DFT results

With r2SCAN, we obtain for NNi9 in I4/mmm, tetragonal (remark: the magnetic order is undecided) a net spin moment of 0.0 μB per atom.

With r2SCAN, we obtain for Ba3MoO5 in I4/mcm, tetragonal a net spin moment of 0.0 μB per atom.

With r2SCAN+rVV10, we obtain for Al2Sn2O5 in P21/c a net spin moment of 0.0 μB per atom.

Calculations on LiRhS2 in P3m1 with r2SCANh yield a net spin moment of 0.0 μB per atom.

Calculations on Be2GeN2O in Pmc21, orthorhombic with r2SCAN yield a net spin moment of 0.0 μB per atom.

Calculations on MgMnO4Sc in P31m, trigonal with r2SCAN+U (remark: the magnetic order is undecided) yield a net spin moment of 0.2 μB per atom.

With r2SCAN, we obtain for CrIr2MoO10 in Pc, monoclinic (remark: the magnetic order is undecided) a net spin moment of 0.0 μB per atom.

Calculations on Ga4O3 in P1, triclinic with r2SCAN yield a net spin moment of 0.0 μB per atom.

Calculations on CdCuO2 in P4/mmm, tetragonal with r2SCAN+U yield a net spin moment of 0.0 μB per atom.

With r2SCAN+U, we obtain for LaBiFe4O9 in Pmc21 a net spin moment of 0.0 μB per atom.

Calculations on Fe7Co10SnGe2 in I4/mmm with r2SCAN yield a net spin moment of 1.9 μB per atom.

With revTPSS, we obtain for Sc4PtGa3 in Amm2 a net spin moment of 0.0 μB per atom.

With r2SCAN, we obtain for Lu2Fe3CoSi4 in P4/nmm a net spin moment of 0.7 μB per atom.

Calculations on O5Sn2V in Pc, monoclinic with r2SCAN+U+rVV10 yield a net spin moment of 0.0 μB per atom.

Calculations on spinel N4Sn3 with r2SCAN yield a net spin moment of 0.0 μB per atom.

With r2SCAN+rVV10, we obtain for Cl4MgTi in P2/c, monoclinic a net spin moment of 0.0 μB per atom.

With r2SCAN+rVV10, we obtain for Bi2PdHfSe6 in P21 a net spin moment of 0.0 μB per atom.

With r2SCAN, we obtain for InN4NbW in C2, monoclinic a net spin moment of 0.0 μB per atom.

Calculations on CeN2P2Th2 in R-3m, rhombohedral with r2SCAN yield a net spin moment of 0.0 μB per atom.

With r2SCAN, we obtain for O4Sc3 in Pnma, orthorhombic a net spin moment of 0.0 μB per atom.

With r2SCAN+U, we obtain for O2V in P4/nmm, tetragonal a net spin moment of 0.0 μB per atom.

With r2SCAN, we obtain for Co3MoNi3 in P63/mmc, hexagonal a net spin moment of 1.0 μB per atom.

Calculations on AgInS2 in P3m1 with r2SCAN yield a net spin moment of 0.0 μB per atom.

With r2SCAN+rVV10, we obtain for Sn3Se5 in C2/m a net spin moment of 0.0 μB per atom.